Calculated properties

BP (space group F-43m), in tension along [111], other stresses relaxed by DFT-PBEsol => tensile Cauchy stress σ at a strain of 15% 37.6 GPa, tensile Cauchy stress σ at a strain of 16.4% 37.9 GPa, tensile Cauchy stress σ at a strain of 17.5% 37.7 GPa, tensile Cauchy stress σ at a strain of 18.8% 36.6 GPa, tensile Cauchy stress σ at a strain of 20% 34.2 GPa
Ge (space group Fd-3m), ordered alloy with S on 1 of 16 Ge sites, neutral Ge15S cell of symmetry R3m, in tension along [111], other stresses relaxed by DFT (r2SCAN) => tensile Cauchy stress σ at a strain of 15% 9.99 GPa, tensile Cauchy stress σ at a strain of 17.5% 10.4 GPa, tensile Cauchy stress σ at a strain of 20% 10.3 GPa, tensile Cauchy stress σ at a strain of 22.5% 9.49 GPa
W (space group Pm-3n), A15-type structure, tensile axis [110], uniaxial stress state by DFT (r2SCAN) (remark: past the first instability in r2SCAN) => tensile Cauchy stress σ at a strain of 17.5% 35.6 GPa, tensile Cauchy stress σ at a strain of 20% 36.4 GPa, tensile Cauchy stress σ at a strain of 22.5% 36.3 GPa, tensile Cauchy stress σ at a strain of 25% 35.4 GPa
IrSi (space group Pnma), MnP prototype, b < a < c setting, [100] tensile loading, other stresses relaxed to zero by RPBE => tensile Cauchy stress σ at a strain of 1% 3.23 GPa, tensile Cauchy stress σ at a strain of 2.5% 7.82 GPa, tensile Cauchy stress σ at a strain of 3.8% 11.2 GPa, tensile Cauchy stress σ at a strain of 4.4% 12.7 GPa, tensile Cauchy stress σ at a strain of 5% 14.1 GPa, tensile Cauchy stress σ at a strain of 5.6% 14.3 GPa
Co (space group P6_3/mmc), constant hydrostatic P = 8 GPa, tension ∥ [0001], other σ_ij relaxed, σ and ε referenced to the state under P alone by DFT (r2SCAN) => tensile Cauchy stress σ at a strain of 1% 3.90 GPa, tensile Cauchy stress σ at a strain of 2.5% 9.23 GPa, tensile Cauchy stress σ at a strain of 5% 17.3 GPa, tensile Cauchy stress σ at a strain of 7.5% 24.0 GPa, tensile Cauchy stress σ at a strain of 10% 29.3 GPa
WS2 (space group P6_3/mmc), polytype 2H, tensile axis [10-10], other σ_ij = 0 by r2SCAN+rVV10 => tensile Cauchy stress σ at a strain of 15% 23.7 GPa, tensile Cauchy stress σ at a strain of 17.5% 25.7 GPa, tensile Cauchy stress σ at a strain of 20% 27.3 GPa, tensile Cauchy stress σ at a strain of 22.5% 28.4 GPa, tensile Cauchy stress σ at a strain of 25% 29.0 GPa, tensile Cauchy stress σ at a strain of 27.5% 29.0 GPa
BaF2 (space group Fm-3m), fluorite-type structure, in tension along [110], other stresses relaxed by RPBE => tensile Cauchy stress σ at a strain of 1% 0.53 GPa, tensile Cauchy stress σ at a strain of 2.5% 1.28 GPa, tensile Cauchy stress σ at a strain of 5% 2.39 GPa, tensile Cauchy stress σ at a strain of 7.5% 3.33 GPa, tensile Cauchy stress σ at a strain of 10% 4.09 GPa, tensile Cauchy stress σ at a strain of 12.5% 4.68 GPa
Al3Sc (space group Pm-3m), L12 structure, under a constant hydrostatic pressure of 8 GPa, in tension along [100], other stresses relaxed, stress and strain counted from the hydrostatic state by RPBE => tensile Cauchy stress σ at a strain of 15% 18.3 GPa
Ru (space group P6_3/mmc), ordered alloy with sulfur at a site fraction x = 1/16 on the ruthenium sublattice, neutral Ru15S cell of symmetry Pm, in tension along [0001], other stresses relaxed by RPBE (remark: the cell distorts with no load, and only one orientation of that was followed) => tensile Cauchy stress σ at a strain of 1% 3.90 GPa, tensile Cauchy stress σ at a strain of 2.5% 9.51 GPa, tensile Cauchy stress σ at a strain of 5% 17.8 GPa, tensile Cauchy stress σ at a strain of 7.5% 24.0 GPa, tensile Cauchy stress σ at a strain of 8.8% 25.9 GPa, tensile Cauchy stress σ at a strain of 10% 26.5 GPa
InN (space group P6_3mc), wurtzite phase, under uniaxial tensile stress in the [0001] direction by RPBE => tensile Cauchy stress σ at a strain of 1% 1.65 GPa, tensile Cauchy stress σ at a strain of 2.5% 4.17 GPa, tensile Cauchy stress σ at a strain of 5% 8.34 GPa, tensile Cauchy stress σ at a strain of 7.5% 12.2 GPa, tensile Cauchy stress σ at a strain of 10% 15.5 GPa, tensile Cauchy stress σ at a strain of 12.5% 17.8 GPa
InAs (space group F-43m), under uniaxial tension along [211], all other stress components relaxed by DFT-PBEsol => tensile Cauchy stress σ at a strain of 15% 8.98 GPa, tensile Cauchy stress σ at a strain of 17.5% 9.70 GPa, tensile Cauchy stress σ at a strain of 20% 10.1 GPa, tensile Cauchy stress σ at a strain of 21.3% 10.2 GPa, tensile Cauchy stress σ at a strain of 22.5% 10.2 GPa, tensile Cauchy stress σ at a strain of 23.8% 9.94 GPa
NbSi2 (space group P6_222), C40-type structure, tensile axis [10-10], uniaxial stress state by DFT-PBEsol => tensile Cauchy stress σ at a strain of 15% 26.6 GPa, tensile Cauchy stress σ at a strain of 16.4% 26.8 GPa, tensile Cauchy stress σ at a strain of 17.5% 26.5 GPa, tensile Cauchy stress σ at a strain of 18.8% 26.0 GPa, tensile Cauchy stress σ at a strain of 20% 25.2 GPa